DFT results

1. SnAlZn2Ba(100) slab [I4mm], 11.5 Å film: rMS-RPBEl (remark: doubtful: it includes the strain energy of another functional's geometry) surface energy per unit area 0.7 J/m²
2. Bi4AuPd(010) slab [P2_1/c], 10.2 Å film: DFT (PBEsol) surface energy per unit area 0.4 J/m²
3. SnPb2S2Se(10-10) slab [P-3m1], 10.9 Å film: DFT-LDA (remark: doubtful: it includes the strain energy of another functional's geometry) surface energy per unit area 0.5 J/m²
4. In5Rh2Ba(010) slab [Immm], 11.7 Å film: DFT (r2SCAN) surface energy per unit area 0.9 J/m²